* Ti2HfN3 (P-3m1): PET-OMAD-S (machine-learned potential) lowest optical-branch frequency at the BZ center (negative for an imaginary mode) 139.7 1/cm
* wurtzite CdSe, under biaxial strain of +2.4% in the (0001) plane, other dimensions fixed: DFT-r2SCAN lowest optical-branch frequency at the BZ center (negative for an imaginary mode) 37.43 1/cm
* Zn2CdMgS4 (P3m1): DFT-PBEsol lowest optical-branch frequency at the BZ center (negative for an imaginary mode) 38.01 1/cm, average electronic part of the relative permittivity 5.532, long-wavelength refractive index n_∞ averaged over polarisation directions 2.352
* NbOBr3 (C2/m), at the lattice parameters of PaOBr3: r2SCAN+D3(BJ) lowest optical-branch frequency at the BZ center (negative for an imaginary mode) 13.92 1/cm
* MoSSe (P-6m2), -0.75% (0001) biaxial strain: PBE+D3(BJ) lowest optical-branch frequency at the BZ center (negative for an imaginary mode) 34.67 1/cm
* ZrO2 (P42/nmc), -4.5% biaxial strain in the (100) plane: DFT-PBE lowest optical-branch frequency at the BZ center (negative for an imaginary mode) -47.07 1/cm, average electronic part of the relative permittivity 5.615, long-wavelength refractive index n_∞ averaged over polarisation directions 2.370 [measured: ZrO2 (tetragonal, P42/nmc): refractive index = 2.05 (film, visible region, approximate); unstrained ZrO2 (tetragonal, P42/nmc): electronic permittivity = 4.9 (average over directions)]
* LaBiSc2O6 (P4/mmm): SevenNet-l3i5 (machine-learned potential) lowest optical-branch frequency at the BZ center (negative for an imaginary mode) -210.6 1/cm
* orthorhombic RuB2, uniaxial strain ∥ [001]: -1%: DFT-PBEsol lowest optical-branch frequency at the BZ center (negative for an imaginary mode) 139.5 1/cm